At the DFT-PBEsol level, Fe3Mn2 (space group Fmmm) shows a magnetization M of 1.58 μ_B/atom.
At the DFT-PBEsol level, PdPtCoFe (space group Pmmm) (in the FeCoPtNi lattice) shows a magnetization M of 1.30 μ_B/atom.
According to DFT-PBEsol, VZrCSi (space group R3m) (in the ZrTaCSi lattice) has a magnetization M of 0.10 μ_B/atom.
According to DFT-PBE, MnLuSi (space group Pnma) has a magnetization M of 0.00 μ_B/atom.
At the DFT-PBE level, Co3Ir (space group Pmm2) shows a magnetization M of 1.18 μ_B/atom.
At the PBE+U level, Li2Mn3SbO8 (space group P31c) shows a magnetization M of 0.86 μ_B/atom.
At the DFT-PBE level, PtMn2Fe (space group Pmmm) (remark: not the ground state; doubtful) shows a magnetization M of 0.49 μ_B/atom.
According to DFT-r2SCAN, MnSiSb2 (space group P3m1) (-1.5% biaxial strain parallel to (0001)) has a magnetization M of 0.91 μ_B/atom.
At the DFT-PBEsol level, Mn2SSe (space group P-6m2) (pressure: 10 GPa) shows a magnetization M of 0.00 μ_B/atom.
At the DFT-PBEsol level, a 2D slab of TiCl3 (titanium trichloride) shows a magnetization M of 0.25 μ_B/atom.
According to rev-vdW-DF2, NiCoBi2O6 (space group P4mm) (uniaxially strained by +1% along [001]) has a magnetization M of 0.14 μ_B/atom.
At the DFT-PBEsol level, FeS (iron(II) sulfide) (space group P4/nmm) (remark: not the ground state; doubtful: it relaxed to a cell whose proportions differ from the given one's by over 8%) shows a magnetization M of 0.59 μ_B/atom.
According to DFT-PBE, Bi2CoGeO6 (space group R3) has a magnetization M of 0.30 μ_B/atom.
According to WC, Sn4Cu3O12 (space group Im-3) has a magnetization M of 0.05 μ_B/atom.
At the DFT-r2SCAN level, VZrS4 (space group P-6m2) (-0.5% biaxial strain parallel to (0001)) shows a magnetization M of 0.17 μ_B/atom.
According to optB88-vdW, alpha-ferric oxide has a magnetization M of 0.00 μ_B/atom. When Fe2O3 (R-3c) is measured, the saturation moment per atom is 0.002 μB (α (hematite), in a saturating field, along perpendicular to [111], weak ferromagnetic moment of canted antiferromagnet).
At the DFT-PBE level, Zn2EuNa (space group P4/mmm) (remark: not the ground state) shows a magnetization M of 1.78 μ_B/atom.
At the PBE+U level, V2FeCrO8 (space group C2/m) shows a magnetization M of 0.17 μ_B/atom.
At the DFT-PBE level, SnZnNiMn (space group P4mm) shows a magnetization M of 0.85 μ_B/atom.
According to r2SCAN+rVV10, CrInO3 (space group R3c) has a magnetization M of 0.60 μ_B/atom.
According to PBE+U, GaNiKF6 (space group Imma) has a magnetization M of 0.00 μ_B/atom.
According to DFT-HSE06, NiPS3 (nickel phosphorus trisulfide) (space group C2/m) (-1% biaxial strain parallel to (001)) has a magnetization M of 0.00 μ_B/atom.
According to DFT-r2SCAN, Bi2VScO6 (space group C2/c) has a magnetization M of 0.20 μ_B/atom.
According to DFT-PBEsol, BaCo2Bi2O (space group P4/mmm) has a magnetization M of 0.49 μ_B/atom.